La2CuAu3Ge4 in P-4m2 | r2SCAN | states at the Fermi level: 0.33 per eV per atom
LaMgPtZn2 in Imm2 | r2SCAN | states at the Fermi level: 0.56 per eV per atom
Y<sub>2</sub>Pd<sub>3</sub>Ag<sub>4</sub> in C2/m, no. 12 | r2SCAN | states at the Fermi level: 0.41 per eV per atom
Ti<sub>3</sub>MnRu<sub>2</sub>Al<sub>3</sub> in P-62m, no. 189 | r2SCAN | states at the Fermi level: 0.45 per eV per atom
Ca<sub>3</sub>Ru<sub>2</sub>O<sub>7</sub> in P2/c, no. 13 | r2SCAN | states at the Fermi level: 0.28 per eV per atom
NiAl<sub>2</sub> in I4/mcm, no. 140 | r2SCAN | states at the Fermi level: 0.35 per eV per atom
Y<sub>2</sub>AgTe in Cmcm, no. 63 | r2SCAN+rVV10 | states at the Fermi level: 0.57 per eV per atom
Mg<sub>2</sub>Ag<sub>8</sub>Ga in C2/m, no. 12 | r2SCAN | states at the Fermi level: 0.27 per eV per atom
Ti2PdCuGa2 in P-6m2 | r2SCAN | states at the Fermi level: 0.41 per eV per atom
SrAu<sub>6</sub>Al in R-3m, no. 166 | r2SCAN | states at the Fermi level: 0.19 per eV per atom
Mg<sub>4</sub>AuZn<sub>3</sub> in R-3m, no. 166 | r2SCAN | states at the Fermi level: 0.29 per eV per atom
AgAu<sub>7</sub>Ga<sub>2</sub> in I4/mmm, no. 139 | r2SCAN | states at the Fermi level: 0.31 per eV per atom
Ca<sub>6</sub>CuN in C2/m, no. 12 | r2SCAN+rVV10 | states at the Fermi level: 0.64 per eV per atom
La<sub>3</sub>ZnAl<sub>2</sub> in P-3m1, no. 164 | r2SCAN | states at the Fermi level: 0.82 per eV per atom
Ca2Pt4ZnAl3 in P-4m2 | r2SCAN | states at the Fermi level: 0.36 per eV per atom
BaBi<sub>3</sub> in Cmcm, no. 63 | r2SCAN+rVV10 | states at the Fermi level: 0.53 per eV per atom